DFT results

## lithium metaborate dihydrate (LiH₄BO₄) in I4̄
HSE06 hybrid DFT results
calculated direct gap Eg^dir: 7.44 eV

## Cu₂NaSe₄Ta in Ama2, no spin
GGA-PBE results
crystal density: 4.92 g/cm3
cohesive energy of the solid: 3.99 eV per atom

## BrI₃Zn in Fddd
GGA-PBE results
crystal density: 1.38 g/cm3
energy relative to the most stable decomposition products: 3 meV/atom
cohesive energy of the solid: 1.74 eV per atom

## chlorine trifluoride (ClF₃) in Imm2
diffusion Monte Carlo on cohesion (with LDA's fixed nodes) results
cohesive energy E_coh from diffusion quantum Monte Carlo: 1.40 eV per atom

## BLi₂Rh in P6₃/mmc
r2SCAN meta-GGA results
net magnetic moment μ: 0.00 μ_B/atom

## Cs2GeF6 in P42/mnm
HSE06 hybrid DFT results
calculated bandgap: 7.92 eV

## FK₃Se in Pm3̄m
HSE06 under pressure (with r2SCAN's cells and pressures) results
HSE06 hydrostatic gap deformation potential ∂Eg/∂ln V: -4.46 eV
volume deformation potential aV of the smallest direct HSE06 gap: -4.46 eV

## CoFe₂Ni in Fm3̄m
r2SCAN meta-GGA results
volume per atom: 11.5 Å^3/atom

## Li₃S₄Ta in I4̄2m
r2SCANh results
calculated direct gap Eg^dir: 3.99 eV
crystal density: 3.16 g/cm3

## Cs2MgI4 in Fd-3m
r2SCAN meta-GGA results
net magnetic moment μ: 0.00 μ_B/atom

## Co₅Fe₄Ge₃ in Imm2, double counting: fixed, kelvin: 600
PBEsol+DMFT at 600 K with a fixed double counting, paramagnetic results
energy gap from paramagnetic DMFT: 0.0 eV
largest long-lived local moment along one axis in paramagnetic DMFT: 2.5 Bohr magnetons
largest unscreened (instantaneous) local moment along one axis within DMFT: 2.75 Bohr magnetons

## Cl₅Li₄Mn in P4/nmm
r2SCAN+U+rVV10 results
net magnetic moment μ: 0.00 μ_B/atom

## Cu₃KO₄ in P4/mmm
r2SCAN meta-GGA results
heat of formation: -0.93 eV per atom

## manganese sesquioxide (Mn₂O₃) in C2/c
r2SCAN meta-GGA results
heat of formation: -2.04 eV per atom
lab value: Mn2O3 (phase not stated): formation enthalpy = -1.988 eV/atom (298 K)

## Cl₇TlY₂ in Cm
HSE06 hybrid DFT results
calculated direct gap Eg^dir: 5.24 eV
crystal density: 3.42 g/cm3
lab value: Cl7TlY2 (phase not stated): density = 3.77 g/cm³ (single crystal, 5% Ce-doped)

## MoO₆Ra₃ in P1̄
r2SCAN meta-GGA results
calculated bandgap: 2.41 eV

## Cl₅LiRb₄ in P2/m
r2SCAN+rVV10 results
heat of formation: -2.21 eV per atom

## CoMnSi₂Sm in I4̄m2
r2SCAN meta-GGA results
volume per atom: 16.0 Å^3/atom

## vacancy-ordered double perovskite cesium hexabromopalladate(IV)
an optimally tuned hybrid with spin-orbit coupling results
calculated bandgap: 2.25 eV
lab value: band gap = 1.6 eV

## ScVBO4 in Pnma
HSE06 hybrid DFT results
heat of formation: -3.01 eV per atom

## BaPd2Sb2 in I4/mmm, no spin
r2SCAN meta-GGA results
volume per atom: 25.0 Å^3/atom

## Br₅HNP in Cm
r2SCAN+D4 results
net magnetic moment μ: 0.00 μ_B/atom

## B₂CaCo₃ in P6/mmm
r2SCAN meta-GGA results
heat of formation: -0.21 eV per atom

## Cs₃Sb₂Y in Ibam
r2SCAN meta-GGA results
volume per atom: 51.3 Å^3/atom